Simulation summary

At the HSE06 level, Li6OSI2 [Fm-3m] shows a theoretical band gap Eg of 4.60 eV.